1. Ge bulk diffusion in Mo (bcc): RPBE (remark: the same calculation in r2SCAN missed its lab check) vacancy-mediated migration barrier of substitutional Ge on Mo sites, as an Ge–vacancy pair 1.35 eV
2. clean nickel (111) surface, ordered monolayer of the alkyne C8H6 (R-C≡CH → RCC* + ½ H2, R = phenyl), 4.81 molecules per square nanometre, with 2 in the computational cell: r2SCAN+rVV10 on rev-vdW-DF2 geometries (remark: not checked against measurements) per-molecule reaction energy ΔEr (from the uncoated surface and gaseous reactant, ΔEr < 0 favorable) -2.29 eV, φ (uncoated substrate) 5.02 eV